DFT results

## the gas-phase ligand exchange HfF4 + Ga(CH3)3 → Hf(CH3)F3 + Ga(CH3)2F
ωB97X-D3(BJ) results
length of the newly formed Hf–C bond in the first product: 2.20 angstrom
Hf–C Mayer bond order in the first product (new bond): 1.03
q_Hirshfeld(Hf) in product 1: 0.97 e
length of the new gallium–fluorine bond in the second reaction product: 1.78 angstrom
Mayer bond order of the second product's new gallium–fluorine bond: 0.93
charge on the gallium centre in the second product by Hirshfeld partitioning: 0.59 e